Compound  Functional  Result
Se for Si in plane 3 (site 2, with 4 Si as neighbours) at a contact of amorphous Ti0.50Si0.50 on Si, sample 21  r2SCAN  volume change on adding the dopant 1.19 Å3; residual energy after dopant removal 0.0015 eV; size of the volume change retained after the dopant is taken out 0.30 Å3
boron dopant replacing silicon at film site 13, next to 6 Ti and 1 Si atoms, in sample 8 of an amorphous Ti0.50Si0.50 contact to silicon  PET-MAD (a learned potential, unrelaxed)  energy change on segregation from the bulk -0.546 eV
Sn substituting for Ge in plane 2 at the interface of amorphous Ti0.33(Si,Ge)0.67 on Si0.5Ge0.5 (site 4, with 1 Ti, 3 Ge and 1 Si neighbors, sample 4)  a tunnelling model on HSE06 + spin-orbit coupling  log10 of the specific contact resistivity in Ω·cm² -8.94
Cu Σ11(113) grain boundary with C at interstitial site 1, C substituted at the loose site and S substituted at the tight site in a 5-fold supercell  LDA (SIESTA, on a learned potential's structure, single-ζ)  resistance-area product 0.6877 fΩ m²
a (10-11) grain boundary in Ru with S in hole 2  LDA (SIESTA, on a learned potential's structure, single-ζ)  resistance-area product 0.6778 fΩ m²
Si hopping along O-Si⁴⁺-O in amorphous SiO2, model E (around 32: Si-O-Si 120° and 133°)  HSE06 (VASP, on relaxed structures)  reaction energy of the hop 0.620 eV; migration energy 2.02 eV
C replacing Si in atomic plane 1 of the interface between amorphous Ti0.50Si0.50 and Si (site 1, coordinated to 1 Ti and 4 Si, wide sample 10)  a tunnelling model on r2SCAN (VASP, relaxed, cutoff ev: 520, force limit: 0.015)  log10 of the specific contact resistivity in Ω·cm² -9.11
oxygen on two atomic layers of osmium supported on the (110) face of niobium  PET-MAD (a learned potential)  O adsorption energy at 1/4 ML coverage -5.25 eV; differential Ead of O (θ from 1/4 to 1/2 ML) -3.51 eV; ΔE_ads(O, 1/2 → 1 ML) -2.08 eV; perpendicular stretch frequency ν⊥ of O adatoms at 1/4 ML 386 cm-1
O/Ru(0001) after exposure to 1 L of O2 at 450 K  PET-MAD (a learned potential)  adsorption energy of the last-adsorbed oxygen atoms -3.63 eV; adsorption energy averaged over all adsorbed O atoms -3.60 eV
O2 on Ir(111) in the presence of 1/2 ML of O adatoms  the mean of r2SCAN and BEEF-vdW  dissociation barrier of O2 0.48 eV; E_ads(O2, dissociative) -1.17 eV; surface work function (WF) before interaction with the incident O2 6.22 eV
Se for Ge in the film (site 16, with 8 Ti as neighbours) at a contact of amorphous Ti0.50(Si,Ge)0.50 on Si0.5Ge0.5, wide sample 2  PET-MAD (a learned potential, unrelaxed)  energy change on segregation from the bulk -2.54 eV
arsenic diffusing across Si³⁺–O–Ge bridge 6 (Ge on a Si³⁺ site, ∠Si–O–Si = 137°) in model B of the Si(001)/SiO2 interface  PET-MAD (a learned potential)  defect formation energy E_form, taking the atom in crystalline silicon as the reference 4.69 eV; reaction energy of the hop -0.643 eV
antimony dopant replacing silicon at film site 1, next to 2 Ti and 3 Si atoms, in sample 2 of an amorphous Ti0.33Si0.67 contact to silicon  PET-MAD (a learned potential, unrelaxed)  energy change on segregation from the bulk -0.903 eV
C-on-Ge defect in atomic layer 2 (site 5, next to 3 Ge and 1 Si atoms) of the Si0.5Ge0.5/amorphous Ti0.50(Si,Ge)0.50 junction, wide sample 9  r2SCAN  volume change on adding the dopant -14.4 Å3; residual energy after dopant removal 0.0021 eV; size of the volume change retained after the dopant is taken out 0.061 Å3
Σ11(113) boundary in Cu with one S interstitial (site 1) per 2-fold supercell  LDA (SIESTA, on a learned potential's structure, single-ζ)  resistance-area product 0.9219 fΩ m²
oxygen on Ag(111), after 100 L of O2 at 300 K  PET-MAD (a learned potential)  adsorption energy of the last-adsorbed oxygen atoms -1.42 eV; adsorption energy averaged over all adsorbed O atoms -1.42 eV